Calculated properties

Q: What does DFT-HSE06 give for Se substituting for Cl in CdSnSCl2 [Cmcm] (1 in 12)?
A: The calculated largest energy gap near the Fermi level is 2.516 eV, the calculated HOMO-LUMO gap is 0.141 eV, the M_tot per cell is 1 Bohr magnetons and the max. atomic spin moment m_s is 0.205 Bohr magnetons.
In the lab, undoped CdSnSCl2 (orthorhombic) shows a band gap of 2.87 eV.